DFT results

[PET-OMAD-S (machine-learned potential)] V2GeSn in Pmm2 (remark: without LO-TO splitting): highest phonon wavenumber at q = 0 (without LO–TO splitting) = 306 cm^-1
[r²SCAN0] GeSi3 in Cmcm: calculated electronic band gap = 1.81 eV
[PBEsol] MgRu2Al3 in P4/mmm: softest optical mode frequency at q = 0 (negative if unstable) = 115.1 cm^-1, phonon-limited in-plane resistivity ρ_ab at 300 K = 7.113 μΩ·cm, 300 K lattice-scattering resistivity along c = 13.55 μΩ·cm, total EPC strength λ = 0.156, conduction-electron mean free path at 300 K = 22.97 nm
[PBEsol] AuLaO3 in R-3c (remark: without LO-TO splitting): highest phonon wavenumber at q = 0 (without LO–TO splitting) = 532 cm^-1